DFT results

Q: What does PET-OMat-S (machine-learned potential) give for Ce2MoO6 (I-42m, tetragonal)?
A: The bulk elastic modulus is 90 GPa.

Task: estimate the PBEsol result for LiCaBN2 (I-4m2, tetragonal).
Answer: bulk elastic modulus 64 GPa

Q: What does vdW-DF-cx give for CaLaCd (I4mm, tetragonal)?
A: The bulk elastic modulus is 36 GPa.

Q: What does HSE06 give for Y2Ni3 (Cmce, orthorhombic)?
A: The bulk elastic modulus is 101 GPa.

Task: estimate the MACE-MPA-0+D3(BJ) (machine-learned potential) result for CdPbHg4Se2Te4 (C2, monoclinic) (remark: doubtful: it relaxed to a cell whose proportions differ from the given one's by over 8%).
Answer: bulk elastic modulus 22 GPa

Task: estimate the CHGNet 0.3.0 (machine-learned potential) result for SbFeO3 (R3c, rhombohedral) (remark: not the ground state).
Answer: bulk elastic modulus 67 GPa

Q: What does PET-OMAD-S (machine-learned potential) give for Si5Ge6C (P3m1, trigonal)?
A: The bulk elastic modulus is 83 GPa.

Q: What does PBEsol give for KPrS2 (R-3m, rhombohedral)?
A: The bulk elastic modulus is 41 GPa.